compound  case  functional  remark  classical barrier for hole capture at charge state 0 (configuration-coordinate diagram) [eV]  Marcus hole-capture barrier, q = 0 [eV]
monoclinic HfO2  calcium incorporated on the hafnium sublattice next to an oxygen vacancy, O site in a shell of 3 Hf, mean radius 2.08 Å, charge states +1 and 0 with net moments of 1 μB and 0 μB respectively  HISS  one charge is never the lowest (negative U); the host also self-traps holes; from an extrapolated curve; such barriers missed their lab check, and real ones can be far lower  0.02  0.02